DFT results

SevenNet-l3i5 (machine-learned potential) predicts that Ru5Mo3 [P4/mmm] (remark: doubtful: the cell is unstable against strain in DFT) has a shear modulus (Hill average) of 75.45 GPa, a Young's modulus (Hill average) of 208.0 GPa, an elastic constant C11 of 322.9 GPa, an elastic constant C12 of 272.7 GPa, an elastic constant C13 of 256.9 GPa and an elastic constant C33 of 351.5 GPa. MEAM (force field) gives Mn13Fe3 [Amm2] a shear modulus (Hill average) of 41.01 GPa, a Young's modulus (Hill average) of 112.2 GPa, a Poisson's ratio (Hill average) of 0.368, a longitudinal speed of sound in a polycrystal of 5.143 km/s, a transverse speed of sound in a polycrystal of 2.353 km/s and an elastic Debye temperature of 341.5 K. SevenNet-0 (machine-learned potential) gives tetragonal ordered Ta$_3$Al$_{0.5}$Ga$_{0.5}$ [P$\bar{4}$m2, #115] a shear modulus (Hill average) of 46.51 GPa, a Young's modulus (Hill average) of 128.9 GPa, an elastic constant C11 of 253.0 GPa, an elastic constant C12 of 154.0 GPa, an elastic constant C13 of 155.3 GPa and an elastic constant C33 of 252.3 GPa. SevenNet-l3i5 (machine-learned potential) gives In6AsN5 [P31m] a shear modulus (Hill average) of 36.61 GPa, a Young's modulus (Hill average) of 98.12 GPa, an elastic constant C11 of 153.8 GPa, an elastic constant C12 of 82.01 GPa, an elastic constant C13 of 70.59 GPa and an elastic constant C33 of 166.5 GPa. SevenNet-l3i5 (machine-learned potential) gives orthorhombic Ni1 W5 [Cmmm, #65] a shear modulus (Hill average) of 63.39 GPa, a Young's modulus (Hill average) of 176.2 GPa, a Poisson's ratio (Hill average) of 0.390, a longitudinal speed of sound in a polycrystal of 4.489 km/s, a transverse speed of sound in a polycrystal of 1.905 km/s and an elastic Debye temperature of 257.2 K. PBEsol gives rhombohedral N2 Pb1 Zr1 [R$\bar{3}$m, #166] a shear modulus (Hill average) of 97.92 GPa, a Young's modulus (Hill average) of 244.0 GPa, an elastic constant C11 of 312.5 GPa, an elastic constant C12 of 83.70 GPa and an elastic constant C13 of 82.64 GPa. MACE-MPA-0 (machine-learned potential) gives trigonal Al1 As3 B5 Sb3 [P3m1, #156] (remark: doubtful: the cell is unstable against strain in DFT) a shear modulus (Hill average) of 37.75 GPa, a Young's modulus (Hill average) of 101.8 GPa, an elastic constant C11 of 166.1 GPa, an elastic constant C12 of 70.90 GPa, an elastic constant C13 of 88.44 GPa and an elastic constant C33 of 179.2 GPa. PET-OMAD-S (machine-learned potential) gives monoclinic Bi3 Sb2 Se2 [C2/m, #12] a shear modulus (Hill average) of 12.27 GPa, a Young's modulus (Hill average) of 33.66 GPa, a Poisson's ratio (Hill average) of 0.371, a longitudinal speed of sound in a polycrystal of 2.763 km/s, a transverse speed of sound in a polycrystal of 1.251 km/s and an elastic Debye temperature of 133.5 K. r2SCAN gives cubic Cd1 Ir7 [Fm$\bar{3}$m, #225] (same cell size and shape as Ir$_7$Ga) a shear modulus (Hill average) of 199.3 GPa, a Young's modulus (Hill average) of 509.7 GPa, an elastic constant C11 of 569.5 GPa, an elastic constant C12 of 291.0 GPa, an elastic constant C44 of 253.4 GPa and a Poisson's ratio (Hill average) of 0.279. r2SCAN predicts that Sr3Al3Si2NbO14 [P321] has a shear modulus (Hill average) of 56.51 GPa, a Young's modulus (Hill average) of 144.2 GPa, an elastic constant C11 of 164.9 GPa, an elastic constant C12 of 65.08 GPa and an elastic constant C13 of 76.34 GPa. MACE-MPA-0 (machine-learned potential) predicts that orthorhombic Co1 Cu1 Se4 Sn1 [Imma, #74] has a shear modulus (Hill average) of 27.40 GPa, a Young's modulus (Hill average) of 72.10 GPa, a Poisson's ratio (Hill average) of 0.316, a longitudinal speed of sound in a polycrystal of 4.031 km/s, a transverse speed of sound in a polycrystal of 2.091 km/s and an elastic Debye temperature of 252.2 K. PET-OMat-S (machine-learned potential) predicts that rhombohedral Ag1 Ni2 Sc4 Zn1 [R$\bar{3}$m, #166] has a shear modulus (Hill average) of 28.33 GPa, a Young's modulus (Hill average) of 76.80 GPa, an elastic constant C11 of 131.2 GPa, an elastic constant C12 of 69.63 GPa, an elastic constant C13 of 66.03 GPa and an elastic constant C33 of 130.6 GPa. MACE-MPA-0 (machine-learned potential) gives tetragonal Al3 Co2 Mn1 [P4/mmm, #123] a shear modulus (Hill average) of 90.32 GPa, a Young's modulus (Hill average) of 223.6 GPa, an elastic constant C11 of 263.8 GPa, an elastic constant C12 of 90.96 GPa, an elastic constant C13 of 111.2 GPa and an elastic constant C33 of 158.2 GPa. PET-OMat-S (machine-learned potential) predicts that tetragonal Co1 In8 Sc2 [P4/mmm, #123] has a shear modulus (Hill average) of 25.22 GPa, a Young's modulus (Hill average) of 66.59 GPa, an elastic constant C11 of 95.93 GPa, an elastic constant C12 of 39.09 GPa, an elastic constant C13 of 47.91 GPa and an elastic constant C33 of 94.66 GPa. SevenNet-0 (machine-learned potential) gives cubic B1 Pd6 Sc2 [Fm$\bar{3}$m, #225] a shear modulus (Hill average) of 30.80 GPa, a Young's modulus (Hill average) of 86.51 GPa, an elastic constant C11 of 205.1 GPa, an elastic constant C12 of 124.3 GPa, an elastic constant C44 of 25.65 GPa and a Poisson's ratio (Hill average) of 0.405. SevenNet-0 (machine-learned potential) gives orthorhombic Pb1 Si5 Sn2 [Cmm2, #35] (remark: doubtful: it relaxed to a cell whose proportions differ from the given one's by over 8%) a shear modulus (Hill average) of 18.80 GPa, a Young's modulus (Hill average) of 50.89 GPa, a Poisson's ratio (Hill average) of 0.353, a longitudinal speed of sound in a polycrystal of 4.237 km/s, a transverse speed of sound in a polycrystal of 2.019 km/s and an elastic Debye temperature of 227.3 K. SevenNet-0 (machine-learned potential) gives BaNi3Si [P4/nmm] a shear modulus (Hill average) of 31.11 GPa, a Young's modulus (Hill average) of 83.67 GPa, an elastic constant C11 of 115.2 GPa, an elastic constant C12 of 75.60 GPa, an elastic constant C13 of 69.37 GPa and an elastic constant C33 of 152.6 GPa. PET-OMAD-S (machine-learned potential) predicts that LiCdInTe2Se [P1] (P1 order with 56% unlike pairs) has a shear modulus (Hill average) of 11.47 GPa, a Young's modulus (Hill average) of 30.55 GPa, a highest zone-centre vibration of the computed cell of 396.9 cm⁻¹, an energy relative to the Cm order of 12.04 meV/atom, a Poisson's ratio (Hill average) of 0.332 and a longitudinal speed of sound in a polycrystal of 2.976 km/s. PET-OMat-S+D3(BJ) (machine-learned potential) predicts that monoclinic C$_2$H$_{10}$N$_2$OSe$_3$W [P2$_1$/c, #14] (remark: doubtful: it relaxed to a cell whose proportions differ from the given one's by over 8%) has a shear modulus (Hill average) of 9.97 GPa, a Young's modulus (Hill average) of 25.60 GPa, a Poisson's ratio (Hill average) of 0.284, a longitudinal speed of sound in a polycrystal of 3.043 km/s, a transverse speed of sound in a polycrystal of 1.672 km/s and an elastic Debye temperature of 240.9 K. PBEsol predicts that tetragonal B1 Ca1 Li1 N2 [I$\bar{4}$m2, #119] has a shear modulus (Hill average) of 11.98 GPa, a Young's modulus (Hill average) of 33.84 GPa, an elastic constant C11 of 76.66 GPa, an elastic constant C12 of 65.17 GPa and an elastic constant C13 of 50.17 GPa. rVV10 predicts that triclinic Bi1 P4 Sb3 Te4 [P1, #1] has a shear modulus (Hill average) of 9.05 GPa, a Young's modulus (Hill average) of 23.48 GPa and a Poisson's ratio (Hill average) of 0.298. SevenNet-0 (machine-learned potential) gives rhombohedral Rh1 Ta2 V3 [R$\bar{3}$m, #166] a shear modulus (Hill average) of 40.92 GPa, a Young's modulus (Hill average) of 115.5 GPa, an elastic constant C11 of 264.7 GPa, an elastic constant C12 of 188.4 GPa, an elastic constant C13 of 181.4 GPa and an elastic constant C33 of 327.7 GPa. EAM (force field) predicts that monoclinic Co5 Pt2 [C2/m, #12] has a shear modulus (Hill average) of 54.34 GPa, a Young's modulus (Hill average) of 149.5 GPa, a Poisson's ratio (Hill average) of 0.376, a longitudinal speed of sound in a polycrystal of 4.490 km/s, a transverse speed of sound in a polycrystal of 2.004 km/s and an elastic Debye temperature of 294.0 K. PET-MAD-S 1.6 (machine-learned potential) predicts that tetragonal Ge1 Li2 Ra1 Se4 [I$\bar{4}$2m, #121] has a shear modulus (Hill average) of 15.51 GPa, a Young's modulus (Hill average) of 41.19 GPa, an elastic constant C11 of 57.59 GPa, an elastic constant C12 of 30.81 GPa, an elastic constant C13 of 32.44 GPa and an elastic constant C33 of 52.93 GPa. LDA predicts that cubic Ir1 Pd3 [Pm$\bar{3}$m, #221] has a shear modulus (Hill average) of 94.37 GPa, a Young's modulus (Hill average) of 253.8 GPa, an elastic constant C11 of 349.4 GPa, an elastic constant C12 of 233.6 GPa, an elastic constant C44 of 131.0 GPa and a Poisson's ratio (Hill average) of 0.345. MACE-MPA-0 (machine-learned potential) gives Mg3Ru2In2 [R-3m] a shear modulus (Hill average) of 41.20 GPa, a Young's modulus (Hill average) of 105.3 GPa, an elastic constant C11 of 158.7 GPa, an elastic constant C12 of 84.01 GPa, an elastic constant C13 of 18.30 GPa and an elastic constant C33 of 160.0 GPa. PBEsol+D3 predicts that InS [P-3m1] has a shear modulus (Hill average) of 19.78 GPa, a Young's modulus (Hill average) of 49.86 GPa, an elastic constant C11 of 88.76 GPa, an elastic constant C12 of 27.74 GPa and an elastic constant C13 of 19.24 GPa. PET-OMat-S (machine-learned potential) gives tetragonal ordered Hf$_{2.5}$Zr$_{0.5}$Rh$_2$ [P4/mmm, #123] a shear modulus (Hill average) of 39.10 GPa, a Young's modulus (Hill average) of 107.9 GPa, an elastic constant C11 of 185.6 GPa, an elastic constant C12 of 159.7 GPa, an elastic constant C13 of 113.1 GPa and an elastic constant C33 of 202.7 GPa. PET-OMat-S (machine-learned potential) predicts that trigonal Cd3 S1 Se5 Zn3 [P3m1, #156] has a shear modulus (Hill average) of 19.03 GPa, a Young's modulus (Hill average) of 50.58 GPa, an elastic constant C11 of 71.92 GPa, an elastic constant C12 of 36.94 GPa, an elastic constant C13 of 32.97 GPa and an elastic constant C33 of 96.94 GPa. PET-OMat-S (machine-learned potential) gives Hf4MgC2As [P-6m2] a shear modulus (Hill average) of 67.18 GPa, a Young's modulus (Hill average) of 169.8 GPa, an elastic constant C11 of 239.2 GPa, an elastic constant C12 of 70.38 GPa, an elastic constant C13 of 61.87 GPa and an elastic constant C33 of 214.9 GPa. PET-OMAD-S (machine-learned potential) predicts that triclinic Pd3 Se6 Sn1 Te2 [P1, #1] has a shear modulus (Hill average) of 24.57 GPa, a Young's modulus (Hill average) of 64.27 GPa, a Poisson's ratio (Hill average) of 0.308, a longitudinal speed of sound in a polycrystal of 3.436 km/s, a transverse speed of sound in a polycrystal of 1.811 km/s and an elastic Debye temperature of 216.6 K. PET-OMat-S (machine-learned potential) predicts that cubic Cd1 Ir2 Sc1 [Fm$\bar{3}$m, #225] has a shear modulus (Hill average) of 44.48 GPa, a Young's modulus (Hill average) of 122.1 GPa, an elastic constant C11 of 180.3 GPa, an elastic constant C12 of 148.8 GPa, an elastic constant C44 of 86.15 GPa and a Poisson's ratio (Hill average) of 0.372.